Relaxed structures from a DFT study of a neutral N atom on Si's site in H-covered Si(001)-2×1, strained by +1.5% in its plane

They can include metastable forms and reference structures, such as a clean host or a free molecule. Learned potentials proposed many of the starting structures, and made any amorphous part.

A slab (H48NSi223, net moment 1 μB), relaxed in r2SCAN+rVV10 with the first 64 atoms held:
272
Lattice="15.6054 0 0 0 15.6054 0 0 0 32.5" pbc="T T F"
H 1.144 1.951 6
H 2.758 1.951 6
H 5.045 1.951 6
H 6.659 1.951 6
H 8.946 1.951 6
H 10.56 1.951 6
H 12.848 1.951 6
H 14.462 1.951 6
H 1.144 5.852 6
H 2.758 5.852 6
H 5.045 5.852 6
H 6.659 5.852 6
H 8.946 5.852 6
H 10.56 5.852 6
H 12.848 5.852 6
H 14.462 5.852 6
H 1.144 9.753 6
H 2.758 9.753 6
H 5.045 9.753 6
H 6.659 9.753 6
H 8.946 9.753 6
H 10.56 9.753 6
H 12.848 9.753 6
H 14.462 9.753 6
H 1.144 13.655 6
H 2.758 13.655 6
H 5.045 13.655 6
H 6.659 13.655 6
H 8.946 13.655 6
H 10.56 13.655 6
H 12.848 13.655 6
H 14.462 13.655 6
Si 0 1.951 6.955
Si 3.901 1.951 6.955
Si 7.803 1.951 6.955
Si 11.704 1.951 6.955
Si 0 5.852 6.955
Si 3.901 5.852 6.955
Si 7.803 5.852 6.955
Si 11.704 5.852 6.955
Si 0 9.753 6.955
Si 3.901 9.753 6.955
Si 7.803 9.753 6.955
Si 11.704 9.753 6.955
Si 0 13.655 6.955
Si 3.901 13.655 6.955
Si 7.803 13.655 6.955
Si 11.704 13.655 6.955
Si 0 0 8.3
Si 3.901 0 8.3
Si 7.803 0 8.3
Si 11.704 0 8.3
Si 0 3.901 8.3
Si 3.901 3.901 8.3
Si 7.803 3.901 8.3
Si 11.704 3.901 8.3
Si 0 7.803 8.3
Si 3.901 7.803 8.3
Si 7.803 7.803 8.3
Si 11.704 7.803 8.3
Si 0 11.704 8.3
Si 3.901 11.704 8.3
Si 7.803 11.704 8.3
Si 11.704 11.704 8.3
Si 1.951 0 9.632
Si 5.855 0 9.641
Si 9.751 0 9.634
Si 13.655 0 9.639
Si 1.951 3.901 9.63
Si 13.655 3.901 9.637
Si 1.95 7.803 9.629
Si 5.851 7.803 9.641
Si 9.755 7.802 9.634
Si 13.655 7.803 9.636
Si 1.951 11.704 9.63
Si 13.655 11.704 9.637
Si 5.873 3.933 9.668
Si 9.732 3.934 9.663
Si 5.873 11.673 9.668
Si 9.732 11.671 9.663
Si 1.953 1.951 10.966
Si 5.857 1.96 10.976
Si 9.75 1.96 10.963
Si 13.654 1.952 10.978
Si 1.952 5.853 10.962
Si 5.895 5.905 11.042
Si 9.707 5.907 11.033
Si 13.654 5.853 10.974
Si 5.895 9.701 11.042
Si 9.707 9.698 11.032
Si 1.952 9.752 10.962
Si 13.654 9.752 10.974
Si 5.857 13.645 10.976
Si 9.75 13.645 10.963
Si 1.953 13.653 10.966
Si 13.654 13.654 10.978
Si 0.008 1.951 12.307
Si 3.898 1.954 12.306
Si 7.811 1.992 12.306
Si 11.694 1.954 12.307
Si 0.008 5.852 12.303
Si 3.897 5.859 12.301
Si 11.694 5.859 12.301
Si 3.898 9.746 12.301
Si 11.694 9.746 12.301
Si 0.008 9.752 12.303
Si 7.811 13.613 12.306
Si 0.008 13.654 12.307
Si 3.898 13.652 12.307
Si 11.694 13.652 12.307
Si 7.806 6.104 12.491
Si 7.806 9.502 12.489
Si 0.012 0 13.644
Si 3.895 0 13.641
Si 7.815 0 13.631
Si 11.691 0 13.642
Si 0.012 3.903 13.642
Si 3.899 3.908 13.641
Si 11.686 3.908 13.641
Si 7.814 3.989 13.638
Si 0.013 7.802 13.638
Si 3.987 7.803 13.633
N 7.805 7.801 13.625
Si 11.607 7.803 13.631
Si 7.814 11.616 13.638
Si 0.012 11.702 13.642
Si 3.899 11.698 13.641
Si 11.686 11.698 13.641
Si 6.121 7.802 14.744
Si 9.497 7.802 14.791
Si 5.86 0 14.95
Si 13.615 7.802 14.939
Si 1.954 0 15.003
Si 9.748 0 14.998
Si 13.654 0 14.955
Si 1.957 3.904 14.999
Si 5.864 3.901 14.952
Si 9.742 3.902 14.999
Si 13.651 3.904 14.952
Si 1.996 7.803 14.984
Si 1.957 11.701 14.999
Si 5.864 11.703 14.952
Si 9.742 11.703 14.999
Si 13.651 11.701 14.952
Si 5.92 5.902 16.193
Si 5.92 9.702 16.192
Si 5.86 1.949 16.278
Si 9.748 1.95 16.345
Si 1.955 1.952 16.348
Si 13.653 1.952 16.281
Si 1.962 5.861 16.336
Si 9.69 5.902 16.26
Si 13.647 5.861 16.27
Si 1.962 9.744 16.336
Si 9.689 9.702 16.259
Si 13.647 9.744 16.27
Si 1.955 13.653 16.348
Si 5.861 13.655 16.278
Si 9.748 13.655 16.345
Si 13.653 13.652 16.281
Si 3.946 1.952 17.648
Si 11.734 1.953 17.647
Si 3.982 5.889 17.59
Si 7.768 5.852 17.643
Si 11.698 5.888 17.592
Si 15.572 5.861 17.639
Si 3.982 9.715 17.589
Si 11.698 9.716 17.591
Si 15.571 9.744 17.639
Si 7.767 9.752 17.643
Si 3.946 13.652 17.647
Si 11.734 13.652 17.647
Si 7.768 1.949 17.657
Si 15.571 1.953 17.65
Si 7.768 13.656 17.657
Si 15.571 13.652 17.65
Si 3.96 0 18.989
Si 7.754 0 18.998
Si 11.75 0 18.988
Si 15.558 0 18.989
Si 3.98 3.928 18.952
Si 7.754 3.905 18.989
Si 11.73 3.927 18.952
Si 15.559 3.91 18.98
Si 3.967 7.802 18.975
Si 7.754 7.802 18.986
Si 11.741 7.802 18.974
Si 15.558 7.802 18.987
Si 3.98 11.677 18.951
Si 7.754 11.7 18.988
Si 11.73 11.677 18.952
Si 15.559 11.694 18.98
Si 1.957 0 20.216
Si 9.755 0 20.229
Si 1.97 3.919 20.193
Si 9.753 3.907 20.221
Si 1.962 7.802 20.21
Si 9.751 7.802 20.224
Si 1.97 11.686 20.193
Si 9.753 11.698 20.221
Si 5.854 0 20.44
Si 13.652 0 20.426
Si 5.855 3.908 20.431
Si 13.641 3.918 20.404
Si 5.857 7.802 20.435
Si 13.648 7.802 20.42
Si 5.855 11.697 20.43
Si 13.641 11.687 20.404
Si 1.965 1.964 21.5
Si 9.756 1.955 21.523
Si 1.96 5.855 21.514
Si 9.753 5.854 21.527
Si 1.96 9.75 21.514
Si 9.753 9.751 21.527
Si 1.965 13.641 21.5
Si 9.756 13.649 21.523
Si 5.854 1.955 21.816
Si 13.648 1.962 21.793
Si 5.855 5.853 21.82
Si 13.651 5.854 21.805
Si 5.855 9.751 21.82
Si 13.651 9.75 21.805
Si 5.854 13.649 21.816
Si 13.648 13.642 21.793
Si 0.125 1.963 22.985
Si 3.778 1.955 23.014
Si 7.929 1.954 23.02
Si 11.585 1.955 23.016
Si 0.124 5.853 23.003
Si 3.779 5.853 23.021
Si 7.928 5.852 23.027
Si 11.583 5.853 23.021
Si 0.124 9.752 23.003
Si 3.779 9.752 23.02
Si 7.928 9.752 23.027
Si 11.583 9.752 23.021
Si 0.125 13.642 22.985
Si 3.778 13.65 23.014
Si 11.585 13.65 23.016
Si 7.929 13.65 23.02
Si 0.734 -0.001 24.174
Si 3.146 0 24.199
Si 8.553 0 24.212
Si 10.966 0 24.209
Si 0.741 3.902 24.202
Si 3.152 3.902 24.214
Si 8.552 3.901 24.222
Si 10.964 3.902 24.219
Si 0.741 7.802 24.204
Si 3.153 7.802 24.216
Si 8.552 7.802 24.224
Si 10.964 7.802 24.221
Si 0.741 11.702 24.202
Si 3.152 11.703 24.214
Si 8.552 11.703 24.222
Si 10.964 11.703 24.219
H 0.207 -0.001 25.571
H 3.646 0 25.606
H 8.041 -0.001 25.615
H 11.481 0 25.611
H 0.215 3.898 25.6
H 3.663 3.9 25.618
H 8.037 3.899 25.624
H 11.483 3.902 25.619
H 0.217 7.802 25.603
H 3.662 7.803 25.62
H 8.037 7.802 25.626
H 11.482 7.802 25.621
H 0.215 11.707 25.6
H 3.663 11.705 25.618
H 8.037 11.705 25.624
H 11.483 11.703 25.619

A slab (H48NSi223, net moment 1 μB), relaxed in r2SCAN+rVV10 with the first 64 atoms held:
272
Lattice="15.6054 0 0 0 15.6054 0 0 0 32.5" pbc="T T F"
H 1.144 1.951 6
H 2.758 1.951 6
H 5.045 1.951 6
H 6.659 1.951 6
H 8.946 1.951 6
H 10.56 1.951 6
H 12.848 1.951 6
H 14.462 1.951 6
H 1.144 5.852 6
H 2.758 5.852 6
H 5.045 5.852 6
H 6.659 5.852 6
H 8.946 5.852 6
H 10.56 5.852 6
H 12.848 5.852 6
H 14.462 5.852 6
H 1.144 9.753 6
H 2.758 9.753 6
H 5.045 9.753 6
H 6.659 9.753 6
H 8.946 9.753 6
H 10.56 9.753 6
H 12.848 9.753 6
H 14.462 9.753 6
H 1.144 13.655 6
H 2.758 13.655 6
H 5.045 13.655 6
H 6.659 13.655 6
H 8.946 13.655 6
H 10.56 13.655 6
H 12.848 13.655 6
H 14.462 13.655 6
Si 0 1.951 6.955
Si 3.901 1.951 6.955
Si 7.803 1.951 6.955
Si 11.704 1.951 6.955
Si 0 5.852 6.955
Si 3.901 5.852 6.955
Si 7.803 5.852 6.955
Si 11.704 5.852 6.955
Si 0 9.753 6.955
Si 3.901 9.753 6.955
Si 7.803 9.753 6.955
Si 11.704 9.753 6.955
Si 0 13.655 6.955
Si 3.901 13.655 6.955
Si 7.803 13.655 6.955
Si 11.704 13.655 6.955
Si 0 0 8.3
Si 3.901 0 8.3
Si 7.803 0 8.3
Si 11.704 0 8.3
Si 0 3.901 8.3
Si 3.901 3.901 8.3
Si 7.803 3.901 8.3
Si 11.704 3.901 8.3
Si 0 7.803 8.3
Si 3.901 7.803 8.3
Si 7.803 7.803 8.3
Si 11.704 7.803 8.3
Si 0 11.704 8.3
Si 3.901 11.704 8.3
Si 7.803 11.704 8.3
Si 11.704 11.704 8.3
Si 1.954 0 9.634
Si 5.861 0 9.648
Si 9.752 0 9.64
Si 13.658 0 9.642
Si 1.952 3.896 9.629
Si 5.863 3.909 9.648
Si 13.657 3.902 9.64
Si 1.95 7.803 9.63
Si 5.842 7.803 9.625
Si 9.76 7.803 9.631
Si 13.656 7.803 9.639
Si 1.951 11.709 9.629
Si 5.863 11.696 9.648
Si 13.657 11.704 9.64
Si 9.73 3.951 9.682
Si 9.73 11.655 9.682
Si 1.967 1.95 10.969
Si 5.875 1.96 10.985
Si 9.764 1.967 10.971
Si 13.668 1.952 10.983
Si 1.941 5.847 10.956
Si 5.849 5.875 10.985
Si 13.65 5.853 10.979
Si 5.849 9.731 10.985
Si 1.941 9.758 10.956
Si 13.65 9.752 10.98
Si 5.875 13.645 10.985
Si 9.764 13.638 10.971
Si 1.967 13.655 10.969
Si 13.668 13.653 10.983
Si 9.689 5.942 11.066
Si 9.689 9.663 11.066
Si 0.026 1.95 12.314
Si 3.915 1.954 12.312
Si 7.834 2.022 12.321
Si 11.713 1.956 12.315
Si 0.011 5.85 12.309
Si 3.884 5.853 12.29
Si 11.701 5.865 12.323
Si 11.701 9.741 12.323
Si 0.011 9.755 12.309
Si 3.884 9.753 12.29
Si 7.834 13.583 12.321
Si 11.713 13.65 12.315
Si 0.026 13.655 12.314
Si 3.915 13.652 12.312
Si 7.696 6.192 12.442
Si 7.697 9.414 12.442
N 7.363 7.803 13.301
Si 3.922 0 13.649
Si 7.846 0 13.64
Si 3.922 3.909 13.644
Si 0.079 7.802 13.643
Si 3.947 7.803 13.617
Si 3.922 11.697 13.644
Si 0.039 0 13.653
Si 11.721 0 13.651
Si 0.039 3.902 13.651
Si 11.72 3.909 13.654
Si 7.833 4.055 13.652
Si 11.794 7.803 13.664
Si 7.833 11.55 13.651
Si 0.039 11.703 13.651
Si 11.72 11.697 13.654
Si 6.094 7.803 14.63
Si 1.985 0 15.013
Si 5.891 0 14.957
Si 9.783 0 15.011
Si 13.686 0 14.968
Si 1.987 3.903 15.009
Si 5.89 3.902 14.96
Si 9.781 3.921 15.012
Si 13.688 3.903 14.969
Si 2.023 7.803 15.001
Si 13.747 7.803 14.98
Si 1.988 11.702 15.009
Si 5.89 11.703 14.96
Si 9.781 11.685 15.012
Si 13.688 11.703 14.969
Si 9.977 7.802 15.119
Si 5.989 5.922 16.163
Si 5.988 9.683 16.163
Si 5.901 1.95 16.286
Si 13.696 1.951 16.298
Si 13.722 5.851 16.302
Si 13.722 9.755 16.302
Si 5.901 13.655 16.286
Si 13.696 13.654 16.298
Si 1.995 1.953 16.36
Si 9.79 1.958 16.354
Si 9.837 5.842 16.39
Si 2.018 5.859 16.351
Si 2.018 9.747 16.351
Si 9.836 9.763 16.39
Si 9.79 13.648 16.354
Si 1.995 13.653 16.36
Si 4.054 5.899 17.585
Si 7.83 5.863 17.645
Si 4.054 9.706 17.585
Si 7.83 9.742 17.645
Si 0.012 1.952 17.67
Si 3.99 1.953 17.658
Si 7.813 1.952 17.666
Si 11.781 1.954 17.667
Si 11.821 5.849 17.691
Si 0.036 5.853 17.671
Si 0.036 9.753 17.671
Si 11.821 9.756 17.691
Si 0.012 13.653 17.67
Si 3.99 13.652 17.658
Si 7.813 13.653 17.666
Si 11.781 13.651 17.667
Si 0.004 0 19.01
Si 4.009 0 19.001
Si 7.807 0 19.007
Si 11.802 0 19.006
Si 0.017 3.903 19.011
Si 4.043 3.934 18.955
Si 7.811 3.911 18.994
Si 11.822 3.895 19.022
Si 0.014 7.803 19.013
Si 4.027 7.803 18.984
Si 7.816 7.803 19
Si 11.82 7.803 19.024
Si 0.017 11.702 19.011
Si 4.043 11.671 18.955
Si 7.811 11.694 18.994
Si 11.822 11.71 19.022
Si 2.013 0 20.236
Si 9.806 0 20.245
Si 2.039 3.919 20.211
Si 9.811 3.907 20.239
Si 2.026 7.803 20.229
Si 9.813 7.803 20.245
Si 2.039 11.686 20.211
Si 9.811 11.699 20.239
Si 5.909 0 20.449
Si 5.916 3.909 20.438
Si 5.917 7.803 20.444
Si 5.916 11.696 20.438
Si 13.709 0 20.452
Si 13.724 3.899 20.463
Si 13.722 7.803 20.465
Si 13.724 11.706 20.463
Si 2.031 1.963 21.521
Si 9.812 1.955 21.541
Si 2.023 5.855 21.534
Si 9.814 5.853 21.547
Si 2.023 9.751 21.534
Si 9.814 9.753 21.547
Si 2.031 13.642 21.521
Si 9.812 13.651 21.542
Si 13.72 1.948 21.84
Si 5.915 1.957 21.823
Si 5.917 5.854 21.83
Si 13.719 5.85 21.845
Si 5.917 9.751 21.83
Si 13.719 9.755 21.845
Si 5.915 13.649 21.823
Si 13.72 13.657 21.84
Si 0.201 1.956 23.023
Si 3.848 1.955 23.03
Si 7.984 1.954 23.036
Si 11.641 1.952 23.04
Si 0.195 5.852 23.035
Si 3.846 5.853 23.036
Si 7.986 5.853 23.042
Si 11.642 5.852 23.045
Si 0.195 9.753 23.035
Si 3.846 9.752 23.036
Si 7.986 9.753 23.042
Si 11.642 9.754 23.045
Si 0.201 13.649 23.023
Si 3.848 13.651 23.03
Si 7.984 13.651 23.036
Si 11.641 13.653 23.04
Si 0.825 0 24.213
Si 3.233 0 24.222
Si 8.601 0 24.231
Si 11.014 0 24.233
Si 0.816 3.901 24.232
Si 3.227 3.901 24.233
Si 8.605 3.901 24.239
Si 11.017 3.901 24.241
Si 0.816 7.803 24.233
Si 3.227 7.803 24.235
Si 8.606 7.803 24.241
Si 11.018 7.803 24.242
Si 0.816 11.704 24.232
Si 3.227 11.704 24.233
Si 8.605 11.704 24.239
Si 11.017 11.705 24.241
H 0.301 -0.001 25.612
H 3.748 0 25.624
H 8.085 0 25.633
H 11.527 0 25.636
H 0.295 3.898 25.631
H 3.745 3.899 25.633
H 8.087 3.9 25.64
H 11.533 3.899 25.642
H 0.296 7.803 25.633
H 3.744 7.803 25.636
H 8.089 7.803 25.642
H 11.534 7.803 25.644
H 0.295 11.707 25.631
H 3.745 11.706 25.633
H 8.087 11.706 25.64
H 11.533 11.707 25.642

A slab (H47NSi223), relaxed in r2SCAN+rVV10 with the first 64 atoms held:
271
Lattice="15.6054 0 0 0 15.6054 0 0 0 32.5" pbc="T T F"
H 1.144 1.951 6
H 2.758 1.951 6
H 5.045 1.951 6
H 6.659 1.951 6
H 8.946 1.951 6
H 10.56 1.951 6
H 12.848 1.951 6
H 14.462 1.951 6
H 1.144 5.852 6
H 2.758 5.852 6
H 5.045 5.852 6
H 6.659 5.852 6
H 8.946 5.852 6
H 10.56 5.852 6
H 12.848 5.852 6
H 14.462 5.852 6
H 1.144 9.753 6
H 2.758 9.753 6
H 5.045 9.753 6
H 6.659 9.753 6
H 8.946 9.753 6
H 10.56 9.753 6
H 12.848 9.753 6
H 14.462 9.753 6
H 1.144 13.655 6
H 2.758 13.655 6
H 5.045 13.655 6
H 6.659 13.655 6
H 8.946 13.655 6
H 10.56 13.655 6
H 12.848 13.655 6
H 14.462 13.655 6
Si 0 1.951 6.955
Si 3.901 1.951 6.955
Si 7.803 1.951 6.955
Si 11.704 1.951 6.955
Si 0 5.852 6.955
Si 3.901 5.852 6.955
Si 7.803 5.852 6.955
Si 11.704 5.852 6.955
Si 0 9.753 6.955
Si 3.901 9.753 6.955
Si 7.803 9.753 6.955
Si 11.704 9.753 6.955
Si 0 13.655 6.955
Si 3.901 13.655 6.955
Si 7.803 13.655 6.955
Si 11.704 13.655 6.955
Si 0 0 8.3
Si 3.901 0 8.3
Si 7.803 0 8.3
Si 11.704 0 8.3
Si 0 3.901 8.3
Si 3.901 3.901 8.3
Si 7.803 3.901 8.3
Si 11.704 3.901 8.3
Si 0 7.803 8.3
Si 3.901 7.803 8.3
Si 7.803 7.803 8.3
Si 11.704 7.803 8.3
Si 0 11.704 8.3
Si 3.901 11.704 8.3
Si 7.803 11.704 8.3
Si 11.704 11.704 8.3
Si 1.951 0 9.637
Si 5.852 0 9.645
Si 9.753 0 9.638
Si 13.655 0 9.645
Si 1.951 3.901 9.638
Si 5.851 3.901 9.646
Si 9.753 3.901 9.64
Si 13.655 3.9 9.647
Si 1.95 7.803 9.639
Si 5.852 7.803 9.647
Si 9.753 7.803 9.64
Si 13.655 7.803 9.647
Si 1.951 11.704 9.638
Si 5.851 11.705 9.646
Si 9.753 11.705 9.64
Si 13.655 11.705 9.647
Si 1.951 1.95 10.977
Si 5.85 1.949 10.992
Si 9.753 1.949 10.98
Si 13.656 1.948 10.993
Si 1.95 5.851 10.979
Si 5.851 5.851 10.992
Si 9.753 5.851 10.98
Si 13.656 5.851 10.992
Si 1.95 9.754 10.979
Si 5.851 9.754 10.993
Si 9.753 9.754 10.98
Si 13.656 9.754 10.992
Si 1.951 13.656 10.977
Si 5.85 13.656 10.992
Si 9.753 13.656 10.98
Si 13.657 13.657 10.993
Si 0.011 1.946 12.329
Si 3.891 1.949 12.329
Si 7.809 1.948 12.328
Si 11.698 1.948 12.329
Si 0.009 5.849 12.33
Si 3.892 5.851 12.33
Si 7.809 5.85 12.329
Si 11.698 5.851 12.329
Si 0.009 9.755 12.33
Si 3.892 9.755 12.33
Si 7.809 9.755 12.329
Si 11.698 9.755 12.329
Si 0.011 13.659 12.329
Si 3.891 13.657 12.329
Si 7.809 13.657 12.328
Si 11.698 13.658 12.329
Si 0.02 0 13.681
Si 3.884 0 13.676
Si 7.811 0 13.676
Si 11.695 0 13.676
Si 0.013 3.894 13.671
Si 3.887 3.898 13.672
Si 7.812 3.898 13.671
Si 11.695 3.898 13.671
Si 0.013 7.802 13.672
Si 3.888 7.803 13.672
Si 7.812 7.802 13.671
Si 11.695 7.803 13.671
Si 0.013 11.71 13.671
Si 3.887 11.708 13.672
Si 7.812 11.707 13.671
Si 11.695 11.708 13.671
Si 5.844 0 14.992
Si 9.752 0 15.043
Si 13.661 0 14.993
Si 1.949 3.895 15.043
Si 5.849 3.896 14.99
Si 9.753 3.895 15.036
Si 13.658 3.892 14.989
Si 1.95 7.803 15.044
Si 5.85 7.803 14.989
Si 9.754 7.803 15.035
Si 13.658 7.803 14.99
Si 1.949 11.711 15.043
Si 5.849 11.709 14.99
Si 9.753 11.71 15.036
Si 13.658 11.713 14.989
Si 1.955 0 15.064
Si 5.844 1.947 16.328
Si 13.659 1.945 16.331
Si 5.847 5.848 16.318
Si 13.663 5.844 16.315
Si 5.847 9.757 16.318
Si 13.663 9.761 16.315
Si 5.844 13.658 16.328
Si 13.659 13.66 16.331
Si 9.752 1.949 16.398
Si 1.955 1.956 16.419
Si 1.947 5.846 16.392
Si 9.754 5.847 16.383
Si 1.947 9.76 16.392
Si 9.754 9.758 16.383
Si 1.955 13.649 16.419
Si 9.752 13.656 16.398
Si 7.757 1.943 17.701
Si 11.743 1.94 17.705
Si 3.948 1.96 17.732
Si 15.565 1.954 17.723
Si 3.934 5.846 17.698
Si 7.764 5.846 17.686
Si 11.748 5.839 17.681
Si 15.568 5.848 17.705
Si 3.934 9.76 17.698
Si 7.764 9.76 17.686
Si 11.748 9.766 17.681
Si 15.568 9.757 17.705
Si 3.948 13.645 17.732
Si 7.758 13.662 17.701
Si 11.743 13.665 17.705
Si 15.565 13.651 17.723
Si 7.741 3.897 19.034
Si 11.764 3.894 19.036
Si 3.934 7.803 19.021
Si 7.75 7.803 19.013
Si 11.776 7.803 18.994
Si 15.557 7.803 19.043
Si 7.741 11.709 19.034
Si 11.764 11.712 19.036
Si 3.957 0 19.069
Si 7.748 0 19.058
Si 11.743 0 19.069
Si 15.548 0 19.065
Si 3.969 3.921 19.08
Si 15.549 3.91 19.068
Si 3.969 11.684 19.08
Si 15.549 11.696 19.068
Si 9.748 3.857 20.239
Si 9.777 7.802 20.198
Si 9.748 11.748 20.239
Si 1.949 0 20.296
Si 9.737 0 20.315
Si 1.953 3.908 20.297
Si 1.949 7.803 20.281
Si 1.953 11.697 20.297
Si 5.833 7.803 20.444
Si 5.86 0 20.518
Si 13.645 0 20.516
Si 5.884 3.937 20.538
Si 13.639 3.915 20.519
Si 13.65 7.803 20.475
Si 5.884 11.669 20.538
Si 13.639 11.69 20.519
Si 9.768 5.831 21.463
Si 9.768 9.774 21.463
Si 1.948 1.954 21.595
Si 9.738 1.96 21.608
Si 1.952 5.861 21.596
Si 1.952 9.744 21.596
Si 9.738 13.645 21.608
Si 1.948 13.652 21.595
Si 5.859 1.967 21.896
Si 13.64 1.958 21.899
Si 5.896 5.935 21.908
Si 13.62 5.887 21.895
Si 5.896 9.67 21.908
Si 13.62 9.718 21.895
Si 5.859 13.638 21.896
Si 13.64 13.647 21.899
Si 8.053 6.171 23.017
Si 8.054 9.434 23.017
Si 0.119 1.955 23.093
Si 3.778 1.956 23.09
Si 7.919 2.034 23.117
Si 11.562 1.967 23.108
Si 0.11 5.863 23.087
Si 3.791 5.873 23.091
Si 11.496 5.882 23.051
Si 0.11 9.742 23.087
Si 3.791 9.733 23.091
Si 11.495 9.723 23.052
Si 3.778 13.649 23.09
Si 7.919 13.571 23.117
Si 11.562 13.639 23.108
Si 0.119 13.65 23.093
N 8.636 7.803 23.591
Si 10.411 7.803 24.027
Si 0.745 0 24.287
Si 3.159 0 24.284
Si 8.527 0 24.289
Si 10.939 0 24.289
Si 0.746 3.912 24.281
Si 3.162 3.914 24.279
Si 10.93 3.944 24.273
Si 8.53 4.1 24.268
Si 0.734 7.803 24.296
Si 3.142 7.803 24.302
Si 8.53 11.505 24.268
Si 0.746 11.693 24.281
Si 3.162 11.691 24.279
Si 10.93 11.662 24.273
H 10.492 7.802 25.514
H 0.233 0 25.69
H 3.673 0 25.686
H 8.03 0 25.697
H 11.449 0 25.693
H 0.238 3.915 25.685
H 3.671 3.913 25.683
H 11.463 3.988 25.667
H 8.024 4.069 25.674
H 0.206 7.803 25.693
H 3.661 7.803 25.703
H 8.023 11.536 25.674
H 11.463 11.618 25.667
H 0.238 11.69 25.685
H 3.67 11.693 25.683
